[HSE06] monoclinic zirconia (P2₁/c, No. 14), (C_{O} + N_{O}) complex, charge 0, spin 1/2, on the O site with 4 Zr at a mean 2.21 Å and the O site with 3 Zr at a mean 2.09 Å, about C1 symmetry, nucleus: Zr with 6 O at 2.07 to 2.31 Å and 1 C at 2.41 Å, 3.69 Å from the atom with the most spin (remark: this charge is never the stable one; the isotropic part is numerically unsure by about 3 MHz; the isotropic part lacks core polarization): isotropic ⁹¹Zr hyperfine coupling a = -8.20 MHz
[HSE06] wurtzite gallium nitride, (Mn_{Ga} + Liᵢ) complex, ground-state configuration in each charge state (remark: not checked against measurements): lowest principal value of the elastic dipole (positive if it expands the crystal) (charge +1, Fermi level at the valence band top) = 4.3 eV, middle principal value of the elastic dipole (positive if it expands the crystal) (charge +1, Fermi level at the valence band top) = 7.0 eV, highest principal value of the elastic dipole (positive if it expands the crystal) (charge +1, Fermi level at the valence band top) = 11.4 eV
[PBEsol + non-self-consistent spin-orbit coupling on rescaled r2SCAN geometries] niobium phosphide (I4₁md, No. 109), isolated 0.66 nm thick (112) slab, 6 atomic layers thick, inequivalent surfaces, Nb-terminated top covered by an ordered nitrogen overlayer at 3.4 atoms nm⁻² (remark: functionals differ widely on its moments): density of states at the Fermi level (per atom of the conductor) = 0.622 states/(eV atom)
[RPBE] a Ge dangling bond (backed by three Ge) near the interface of Al2O3 on Ge(001), 0.7 Å into the Ge from interface 1, the upper (001) face of Ge against Al2O3, total charge 0, reaction: Ge-H + H′2 → Ge-H′ + HH′ (remark: one path at one site in one model; an end point may not be fully relaxed; more than one step, with one saddle converged; the path dips below its start; HSE06 and r2SCAN have different tops; not checked against measurements): forward barrier = 0.81 eV
[r²SCAN] molybdenum phosphide (P6̄m2, No. 187), isolated 0.65 nm thick (112̄0) slab, thickness: 4 atomic layers, adsorbate: O (ordered, top side only), coverage: 5.6 atoms/nm² (remark: not checked against measurements; magnetic here, unlike the bulk, perhaps spuriously): adsorption energy per O atom (against ½ O2, negative if bound, without zero-point energy) = -3.37 eV
[HSE06] Ga at the As site near the cation-terminated In₀.₅Ga₀.₅As(001) interface with Al₂O₃ on top, 5.0 Å into the In₀.₅Ga₀.₅As from interface 1, the upper cation-terminated (001) face of In₀.₅Ga₀.₅As against Al₂O₃, site bonded to 2 Ga + 2 In (remark: one site in one model; this method missed its lab check): transition level above valence band of In0.5Ga0.5As (0/-1) = 0.43 eV, transition level below conduction band of In0.5Ga0.5As (0/-1) = 0.09 eV, transition level above valence band of amorphous Al2O3 (0/-1) = 2.82 eV, transition level below conduction band of amorphous Al2O3 (0/-1) = 2.62 eV
[optB88-vdW//rev-vdW-DF2] H₂* → 2 H* on H-precovered Ru(101̄5) (14.8 H/nm²), cell cross-section 1.35 nm^2 (remark: the same calculation in rev-vdW-DF2 missed its lab check on clean surfaces' barriers; an adsorbed state may be short-lived; it may split as it lands; the layer has a lower arrangement that the search missed): activation barrier from the adsorbed reactant = 0.08 eV
[r2SCAN-D4/SMD//B3LYP-D4] aqueous cleavage of the Si-O bond of SiF-O at a corner of the cube Si8O12, whose other corners bear H (a cluster model of SiO2) by F⁻, 3 additional explicit H₂O, etchant at 1 mol L⁻¹, associative reaction path (remark: this method missed its lab check): Gibbs energy barrier at 25 °C (largest rise from the reactants or any minimum reached first) = 58.3 kJ/mol, log10 of the Eyring rate per bond in s⁻¹ (25 °C, 1 mol/L of etchant) = 2.6
[r2SCAN ΔSCF on HSE06 geometries] a-HfO₂-coated a-SiO₂, added O atom (bonded to 4 Hf at 2.02 to 2.59 Å; 2.8 Å into the amorphous HfO2 from the interface) at interstitial O (charge -2; 2.8 Å into the amorphous HfO2 from the interface) in a stack (remark: atoms' shifts narrowly missed their lab check; one small model of the interface; includes a wider rearrangement of the stack; atoms move off their sites): core-level O 1s binding-energy shift (relative to the mean line inside the amorphous HfO2 without the defect) = -1.02 eV
[r2SCAN+rVV10] bare Mo(110), band of the antisymmetric Mo-B stretch of B bonded to four Mo (mixed with the antisymmetric stretch of H bonded to B and Mo; one mode per cell) at the reacting site after the step BH3 → BH2* + H*, 1.1 nm² cell (remark: the product may have lower forms): mean length of the stretching bonds = 2.150 Å, Cartesian force constant between the bond's two atoms (along the bond) = 8.5 eV/Å², share of the named motion in the band = 56 %
[r²SCAN] O-deficient orthorhombic Pca2_1 ZrO₂ with uncompensated vacancies on 1.56% of the O sites, film normal (001), +2% biaxial strain, Zr₃₂O₆₃ supercell, collective polarization reversal by polar-spacer layer role swap (remark: not checked against measurements): switching barrier = 22.2 meV per formula unit, energy of the reversed state relative to the start, with the dopants left in place = 9.3 meV per formula unit, spontaneous polarization (half the charge switched along c) = 43.0 μC/cm²
[HSE06 on r2SCAN geometries] amorphous In-Ga-Zn oxide (In:Ga:Zn = 3:1:1), Zn atom (bonded to 4 O; 1.96 Å from the defect) at an O vacancy with one H 3.9 Å away (charge +1; as H on metal; the missing O was bonded to 1 In and 3 Zn; the metals nearest to the vacant site are Zn at 2.0 Å, Zn at 2.1 Å, Zn at 2.4 Å, In at 2.5 Å and In at 3.0 Å) (remark: such values missed their lab check; a learned potential made the glass): quadrupole coupling C_Q of ⁶⁷Zn = 27.7 MHz